First-principles data

crystal; case; functional; remark; thermochemical onset at 0 K [eV]
gas-phase ion-pair formation e⁻ + Ga(acac) → Ga⁺ + acac⁻ + e⁻; acac: acetylacetonato; r2SCAN-D4//ωB97X-D3(BJ); not checked against measurements; 7.78
gas-phase dissociative ionization e⁻ + isoprene → CH2CHCCH2 + CH3⁺ + 2 e⁻; parent molecule: 2-methyl-1,3-butadiene; PBE0-D3(BJ)//ωB97X-D3(BJ); -; 13.69
gas-phase dissociative electron attachment e⁻ + Sn(NEtMe)4 → Sn(NEtMe)3⁻ + NEtMe; -; r2SCAN-D4//ωB97X-D3(BJ); not checked against measurements; -0.20
gas-phase dissociative electron attachment e⁻ + TaCl4(OMe) → TaCl4⁻ + OCH3; -; ωB97M-V//ωB97X-D3(BJ); "not checked against measurements; a ground state's spin is unsure"; 2.02
Cl⁺ fragment ion production via e⁻ + HfCl2I → HfClI + Cl⁺ + 2e⁻ in the gas phase; -; r2SCAN-D4//ωB97X-D3(BJ); not checked against measurements; 18.45
gas-phase dissociative ionization e⁻ + BMe2F → BMeF⁺ + CH3 + 2 e⁻; -; CCSD(T)//ωB97X-D3(BJ); not checked against measurements; 11.42
gas-phase dissociative ionization e⁻ + SiH(NMe2)2 → Si(NMe2)2⁺ + H + 2 e⁻; -; ωB97M-V//ωB97X-D3(BJ); not checked against measurements; 9.29
the gas-phase ion-pair formation e⁻ + WO2(NH2)2 → WO2(NH2)⁺ + NH2⁻ + e⁻; -; ωB97M-V//ωB97X-D3(BJ); not checked against measurements; 12.38
the gas-phase dissociative electron attachment e⁻ + TaFCl3 → TaFCl2 + Cl⁻; -; B2GP-PLYP-D3(BJ)//ωB97X-D3(BJ); "not checked against measurements; a ground state's spin is unsure"; 0.80
gas-phase dissociative ionization e⁻ + Hf(CH2SiMe3)Cl3 → HfCl3 + CH2SiMe3⁺ (rearranged) + 2 e⁻; -; r2SCAN-D4//ωB97X-D3(BJ); not checked against measurements; 9.92
gas-phase dissociative attachment (e + SnH2(NH2)2 → NH2⁻ + SnH2(NH2)); -; ωB97M-V//ωB97X-D3(BJ); not checked against measurements; 2.46
dissociative electron attachment to gas-phase NbFCl2 yielding Cl⁻ and NbFCl; -; B2GP-PLYP-D3(BJ)//ωB97X-D3(BJ); not checked against measurements; 0.90
Cu⁺ + OH⁻ ion-pair channel in electron collisions with gas-phase Cu(OH); -; ωB97M-V//ωB97X-D3(BJ); not checked against measurements; 9.14
gas-phase DI process e⁻ + MoF(NH2) → 2e⁻ + MoF⁺ + NH2; -; PBE0-D3(BJ)//ωB97X-D3(BJ); not checked against measurements; 11.48
dissociative electron attachment to gas-phase GaCl3(C2H4) yielding Cl⁻ and GaCl2(C2H4); -; ωB97M-V//ωB97X-D3(BJ); not checked against measurements; 0.57
gas-phase dissociative electron attachment e⁻ + GaHEt2 → GaHEt + C2H5⁻; -; CCSD(T)//ωB97X-D3(BJ); not checked against measurements; 3.27
ion-pair production in the gas phase (e + PHBr2 → PBr2⁺ + H⁻ + e); -; CCSD(T)//ωB97X-D3(BJ); not checked against measurements; 10.75
the gas-phase dissociative ionization e⁻ + RhH(CO)3 → RhH(CO)2 + CO⁺ + 2 e⁻; -; r2SCAN-D4//ωB97X-D3(BJ); not checked against measurements; 15.51
the gas-phase ion-pair formation e⁻ + GeCl2(NEt2) → GeCl(NEt2)⁺ + Cl⁻ + e⁻; -; PBE0-D3(BJ)//ωB97X-D3(BJ); not checked against measurements; 6.58
the gas-phase dissociative electron attachment e⁻ + AsH2(OtBu) → AsH2 + OtBu⁻; -; PBE0-D3(BJ)//ωB97X-D3(BJ); not checked against measurements; 1.00
gas-phase dissociative ionization e⁻ + AlCl2(OPh) → AlCl(OPh)⁺ + Cl + 2 e⁻; -; B2GP-PLYP-D3(BJ)//ωB97X-D3(BJ); not checked against measurements; 12.34
the gas-phase dissociative electron attachment e⁻ + ZnEt2(NCMe) → ZnEt(NCMe)⁻ (as loosely held pieces) + C2H5; NCMe: acetonitrile; PBE0-D3(BJ)//ωB97X-D3(BJ); not checked against measurements; 1.70
the gas-phase dissociative ionization e⁻ + BCl2(OSiH3) → BCl(OSiH3) + Cl⁺ + 2 e⁻; -; ωB97M-V//ωB97X-D3(BJ); not checked against measurements; 18.20
gas-phase dissociative electron attachment e⁻ + SiEtF → SiF⁻ + C2H5; -; B2GP-PLYP-D3(BJ)//ωB97X-D3(BJ); not checked against measurements; 2.18